rev-vdW-DF2//r2SCAN+rVV10 predicts that the reaction O-H* + HfCl4 → O-HfCl3* + HCl at a full inhibitor layer of methanesulfonic acid (bound by MeSO3H + OH* → CH3SO3* + H2O; 3.4 per nm²) on a-SiO₂ (4.1 OH/nm²) (lateral cell area: 1.45 nm²) (remark: not checked against measurements; one patch of a glass that a learned potential made; the slab has a lower form) has a transition-state energy (relative to the separated reactants) of 0.69 eV, an activation barrier (from the adsorbed state) of 1.69 eV, a shift of the transition-state energy by the inhibitor (inhibited less uninhibited surface, each at its best site) of 1.16 eV, a reaction energy (from the separated reactants to the adsorbed products) of 0.64 eV and a reaction energy (from the separated reactants to the separated products) of 0.06 eV.
r2SCAN predicts that interstitial H in a-InGaZnO₄ at a reduced density of 4.75 g/cm³ (OH species in charge state -1, O–Ga bond length 1.85 Å, O–Zn bond length 1.93 Å, nonbonded H···O 1.55 Å to the next O) (remark: a learned potential made the glass; this method's wavenumbers just missed their lab check) has a harmonic O-H stretch wavenumber of 2757 cm-1, a O-H bond length of 1.014 Å and a Bader charge of H of 0.64 e.